Simulation summary

At the r2SCAN meta-GGA level, CrCoGe (Pnma, No. 62) shows an average Bader volume of Cr of 11.2 Å³, an average Bader volume of Co of 12.5 Å³ and an average Bader volume of Ge of 15.4 Å³.

At the r2SCAN meta-GGA level, Zr₂In₅ (P4/mbm, No. 127) shows an interband contribution to ε_2 at 0.5 eV of 57, an interband contribution to ε_2 at 0.75 eV of 36, an interband contribution to ε_2 at 1 eV of 39, an interband contribution to ε_2 at 1.25 eV of 33, an interband contribution to ε_2 at 1.5 eV of 31 and an interband contribution to ε_2 at 2 eV of 21.